At the LAK on r²SCAN geometries level, a Zn atom (neighbours O at 1.92, 1.98, 2.03 and 2.05 Å; nearest metal Zn at 2.85 Å; 4.3 Å from the defect) at an O vacancy (charge +1; the missing O was bonded to 2 Ga and 1 Zn; nearest metals Ga at 1.6 Å, Zn at 2.0 Å, Ga at 2.9 Å, Zn at 3.0 Å and Ga at 3.4 Å) in amorphous Ga-Zn-O with Ga:Zn = 1:5 (remark: a learned potential made the glass; this form is never the stable one in HSE06) shows a s contribution to the local spin moment in the PAW sphere of 0.002 electrons, a p-projected spin density integrated over the atomic PAW sphere of 0.002 electrons and a d-orbital spin population in the atom's PAW sphere of 0.001 electrons.
According to HSE06 on r²SCAN geometries, an In atom (neighbours O at 2.01, 2.06, 2.07 and 2.10 Å; nearest metal Zn at 3.25 Å; 4.76 Å from the defect) at an O vacancy (charge +1; the missing O was bonded to 2 In and 1 Ga; nearest metals Ga at 1.7 Å, In at 2.3 Å, In at 2.3 Å, Ga at 3.3 Å and Zn at 3.3 Å) in low-density amorphous InGaZnO4 (4.75 g/cm³) (remark: a learned potential made the glass; this form is never the stable one in HSE06) has a s contribution to the local spin moment in the PAW sphere of 0.007 electrons, a p-projected spin density integrated over the atomic PAW sphere of 0.004 electrons and a d-orbital spin population in the atom's PAW sphere of 0.001 electrons.
According to LAK on r²SCAN geometries, an In atom (neighbours O at 2.10, 2.11, 2.17, 2.19 and 2.20 Å; nearest metal Zn at 2.90 Å; 5.07 Å from the defect) at an O vacancy (charge +1; the missing O was bonded to 1 In and 3 Zn; nearest metals Zn at 1.9 Å, Zn at 2.5 Å, In at 2.5 Å, Zn at 2.7 Å and Zn at 3.0 Å) in amorphous In-Zn oxide (In:Zn = 1:2) (remark: a learned potential made the glass; this form is never the stable one in HSE06) has a s contribution to the local spin moment in the PAW sphere of 0.001 electrons, a p-projected spin density integrated over the atomic PAW sphere of 0.001 electrons and a d-orbital spin population in the atom's PAW sphere of 0.001 electrons.
According to HSE06 on r²SCAN geometries, a Ga atom (neighbours O at 1.83, 1.86 and 1.96 Å; H at 2.20 Å; nearest metal Ga at 3.01 Å; 1.87 Å from the defect) with the most spin in its sphere at an O vacancy holding two H (charge +1; as H2; the missing O was bonded to 3 Ga; nearest metals Ga at 1.9 Å, Ga at 2.4 Å, Ga at 2.8 Å, Ga at 3.0 Å and Ga at 3.2 Å) in amorphous phase of In-Ga-Zn-O with 1:4:1 cation stoichiometry (remark: a learned potential made the glass; this form is never the stable one in HSE06) has a s contribution to the local spin moment in the PAW sphere of 0.182 electrons, a p-projected spin density integrated over the atomic PAW sphere of 0.135 electrons and a d-orbital spin population in the atom's PAW sphere of 0.003 electrons.